DFT results

- L12 Ni3Pt: r2SCAN meta-GGA average volume per atom 12 Å^3/atom
- In2 N6 Nb5 (space group P-6m2): r2SCAN meta-GGA K_0 164 GPa
- O12 Si3 V2 Y2 (space group I-42d): r2SCAN+U+rVV10 K_0 157 GPa
- TaO2F (space group R32): r2SCAN meta-GGA calculated density 5.89 g cm⁻³, ΔE vs. competing phases 18 meV atom⁻¹, E_coh 6.89 eV per atom
- H2 O1 Zn1 (space group P3m1), (11-21) surface: r2SCAN+rVV10 surface energy 0.5 J/m^2
- LaIr5 (space group P6/mmm): r2SCAN, from the Fermi surface mean plasma energy ħω_p 5.16 eV
- ordered Sn0.5Ge0.5I2 (space group P2/m), start: r²SCAN: G0W0@r2SCAN minimum over k of E_c(k) − E_v(k) in r2SCAN-based G0W0 3.07 eV, direct QP gap minus fundamental QP gap (G_0W_0 from r2SCAN) 0.17 eV
- Na5InO4 (space group Pmmn), (101) surface: the study of adsorption in HSE06 (starting from r2SCAN's structures) (remark: at this coverage) DFT-HSE06 adsorption energy of atomic hydrogen -0.68 eV
- Al4Mo5ReN12 (space group Amm2): r2SCAN meta-GGA enthalpy of formation -0.9 eV per atom
- La1 Mo1 N3 (space group C2/c), neutral N-site vacancy, N-rich: r2SCAN meta-GGA defect formation enthalpy ΔH_f 2.6 eV
- C1 Pa1 Si2 V2 (space group P4/mmm), (101) surface: GGA-PBEsol work function Φ 4.3 eV
- NiAl4GeO9 (space group Cc): r2SCAN+U enthalpy of formation -2.8 eV per atom
- Be1 Cu2 Te4 Ti1 (space group P-42m): HSE06 hybrid DFT calculated band gap E_g 1.7 eV
- vaterite lutetium borate (space group C2/c): HSE06 hybrid DFT enthalpy of formation -3.2 eV per atom
- ruthenium monosilicide (space group Pnma): r2SCAN meta-GGA average volume per atom 13 Å^3/atom
- ordered Cd0.5Zn0.5In0.5Al0.5AsS (space group P21): r2SCAN meta-GGA enthalpy of formation -0.7 eV per atom